Compound; Symmetry; System; Theory; Remark; Result; lab value
tetragonal Sr2ScTaO6; P4/mmm; using the Ba2ScTaO6 cell parameters; PBEsol; doubtful; orientationally averaged effective hole mass (harmonic average) 1.462 m_0; -
monoclinic IrTeBr; C2/m; -; r2SCAN+D3(BJ); -; orientationally averaged effective hole mass (harmonic average) 0.887 m_0; -
orthorhombic Tl2PdF3Br; Amm2; shear strain of +4.5% between the [001] and [100] directions; MS0; doubtful; orientationally averaged effective hole mass (harmonic average) 2.195 m_0; -
orthorhombic ordered Mg0.5Cd0.5Se; Amm2; using the MgCdTe2 cell parameters; r2SCAN; -; "orientationally averaged effective hole mass (harmonic average) 1.589 m_0; modulus of rigidity (Hill average) 10.57 GPa; Hill-averaged Young's modulus 24.57 GPa; Poisson's ratio νH in the Hill approximation 0.162; longitudinal acoustic velocity (polycrystalline average) 2.737 km s⁻¹"; -
CsKH2Br4; I422; -; HSE06; doubtful; orientationally averaged effective hole mass (harmonic average) 1.233 m_0; -
orthorhombic BiNS2F6; Cmmm; shear strain of +1.5% between the [100] and [010] directions; rev-vdW-DF2; doubtful; orientationally averaged effective hole mass (harmonic average) 3.852 m_0; -
PbSe; Cmcm; on the lattice of PbS; r2SCAN+rVV10; doubtful; orientationally averaged effective hole mass (harmonic average) 0.146 m_0; unstrained PbSe (Fm-3m): hole mass = 0.34 m_e (weighted average)
monoclinic C18H8N4O2; C2/m; uniaxial [100] strain of -1%; r2SCAN+D3(BJ)-ATM; doubtful; orientationally averaged effective hole mass (harmonic average) 1.954 m_0; -
monoclinic C4H10F4GeS2; P2_1/c; -; HSE06+D3(BJ); doubtful; orientationally averaged effective hole mass (harmonic average) 8.290 m_0; -
LiCuHgSiS4; I-4; -; mBEEF; doubtful; orientationally averaged effective hole mass (harmonic average) 3.421 m_0; -
rhombohedral PbSc2ZrO6; R32; -; r2SCAN; -; orientationally averaged effective hole mass (harmonic average) 3.004 m_0; -
rhombohedral BaBi2Ga2O7; R32; using the BaBi2Al2O7 cell parameters; r2SCAN; -; orientationally averaged effective hole mass (harmonic average) 1.303 m_0; -